{"formula": "Ru-Co-Ni compound RuCoNi₂", "sg": "Imm2, no. 44", "case": "uniaxially strained by +1.5% along [001]", "xc": "PET-OMat-S (machine-learned potential)", "energy relative to the unstrained structure [meV/atom]": 1.905, "uniaxial stress (+ tensile, − compressive) [GPa]": 3.481}
{"formula": "ordered Al₀.₅Ga₀.₅SbO₄", "sg": "Cm, no. 8", "xc": "PBEsol", "remark": "doubtful", "reciprocal of the direction-averaged inverse hole effective mass [m0]": 5.250}
{"formula": "Pb₅CdSeTe₅", "sg": "P3m1, no. 156", "xc": "r2SCAN", "conduction-band effective mass [m0]": 0.16}
{"formula": "Zr₃NbCN₃", "sg": "P4/mmm, no. 123", "xc": "MS-PBEl", "formation energy per atom [eV/atom]": -1.35}